{"formula": "Sr2LaPt9", "sg": "R-3m", "xc": "r2SCAN", "interband ε2 (0.5 eV)": 65, "interband ε2 (0.75 eV)": 43, "interband ε2 (1 eV)": 35, "interband ε2 (1.25 eV)": 39, "interband ε2 (1.5 eV)": 37, "interband ε2 (2 eV)": 22}
{"formula": "KZnPuO5", "sg": "C2/c", "xc": "r2SCAN", "mean electron effective mass [m_e]": 2.60}
{"formula": "RbBaCrS4", "sg": "P2_1/m", "xc": "r2SCAN+rVV10", "electrons per atom (filled shells, Rb 4p)": 6.0, "band centre from the Fermi level (filled shells, Rb 4p) [eV]": -10.70, "electrons per atom (filled shells, Ba 5p)": 6.0, "band centre from the Fermi level (filled shells, Ba 5p) [eV]": -12.64, "electrons per atom (filled shells, Cr 3d)": 4.9, "band centre from the Fermi level (filled shells, Cr 3d) [eV]": -3.26}
{"formula": "TiVRh2", "sg": "Amm2", "xc": "r2SCAN", "mean Bader charge (Ti) [e]": 1.42, "mean Bader charge (V) [e]": 1.06, "mean Bader charge (Rh) [e]": -1.24}